At the GGA-PBEsol level, Cd3MgSe4Te2Zn2 [Cm, #8] shows an E_f of -0.59 eV per atom.
According to OFR2, intermetallic Fe2Co2Ni [R3m, #160] has a DOS near E_F (about ±0.2 eV) of 0.976 states/eV per atom, a spin polarisation of the electronic states near the Fermi level of -68.58 % and a largest local spin magnetic moment μ_spin of 2.619 μ_B.
At the DFT-LDA level, As substituting for S (4-fold site) in Bi2OS2 [Cmme] (1 in 12) (remark: doubtful) shows a total magnetic moment per cell of 0.493 μ_B and a largest local spin magnetic moment μ_spin of 0.310 μ_B.
According to GGA-PBEsol, As replacing vanadium (5-fold site) in vanadia [P-1, #2] (substitution level 1/8) has a calculated largest energy gap near the Fermi level of 1.358 eV and a calculated energy of the lowest unoccupied state relative to the highest occupied state of 1.358 eV. Measurements on V2O5 (phase not stated) find an optical gap of 2.2 eV (undoped).
At the GGA-PBEsol level, Ba3Sr2Nb4O15 (barium strontium niobium oxide) [P3m1, #156] shows a CBM effective mass of 0.86 m_e.
At the GGA-PBEsol level, the (100) surface of CaMnNiP2 [I-4m2] (7.5 Å film) shows an average nearest-neighbor distance of 2.345 Å, a distance between the top and bottom atomic planes of the slab of 5.871 Å and a shortest interatomic distance of 2.145 Å.
According to r²SCAN, the (110) surface of Ga2PBi [I-42d] (4.2 Å film) has an E_surf of 0.43 J m-2.
According to rVV10, a neutral Se monovacancy (site 1 of 4) in Pt2S2Se4Sn [Cm, #8] (periodic cell with 36 atoms) (remark: doubtful: the average over energy may be far from the value at the Fermi level itself, and can even change the other way) has a DOS near E_F (about ±0.4 eV) of 0.308 states/eV per atom.